C2H5O6P (space group P21/c) was studied in r²SCAN+rVV10, where its electric field gradient (EFG) Vzz at phosphorus nuclei equals -3.03 ×10²¹ V/m² and its asymmetry parameter of the electric field gradient at P equals 0.80.

titanium(III) sulfide (space group R-3, #148) was studied in r2SCAN meta-GGA, where its Im ε_inter at ħω = 0.5 eV equals 29, its Im ε_inter at ħω = 0.75 eV equals 24, its Im ε_inter at ħω = 1 eV equals 25, its Im ε_inter at ħω = 1.25 eV equals 15, its Im ε_inter at ħω = 1.5 eV equals 9.3 and its Im ε_inter at ħω = 2 eV equals 6.3.